Crystal & Symmetry & System & Theory & Atomic volume [Å³/atom] \\
\hline
V2AlC MAX phase & P63/mmc & - & DFT-PBEsol & 11.7 \\
W$_2$Mo$_2$S$_3$Te$_5$ & Pm, #6 & under uniaxial strain of +0.75% in the [100] direction & r2SCAN+D3(BJ) & 23.1 \\
Sn$_3$Ge & C2/c, #15 & - & DFT-PBEsol & 24.8 \\
HfZrCu$_2$Si$_4$ & P4mm, #99 & biaxially strained by +1% in the (001) plane & PET-OMat-S (machine-learned potential) & 15.6 \\